| Formula | Case | Functional | Remark | Result |
|---|---|---|---|---|
| amorphous InGaZnO4 (quenching rate = 270 K/ps) with one O atom replaced by N | average over sites | HISS | a learned potential made the glass; not checked against measurements, and a related check on crystals missed; the sites that gave a value needn't be typical | reaction energy of filling the O vacancy (negative if favourable) (from ½N2, charge 0 when empty and -1 when filled, Fermi level at the conduction band minimum) -0.48 eV; reaction energy of filling the O vacancy (negative if favourable) (from ½N2, charge +2 when empty and -1 when filled, Fermi level at the conduction band minimum) -1.20 eV |
| amorphous SiO2 with a surface OH density of 4.1 nm⁻² | reaction O-H* + SiH(NMe2)3 → O-Si(NMe2)3* + H2 (first ligand exchange), 1.45 nm² surface cell | HSE06-D3(BJ)//r2SCAN+rVV10 with a ωB97M-V cluster correction | r2SCAN+rVV10 missed its lab check on barriers; one patch of a glass that a learned potential made | activation barrier (from the adsorbed state) 1.86 eV; transition-state energy (relative to the separated reactants) 0.54 eV; reverse barrier (from the adsorbed products) 2.28 eV |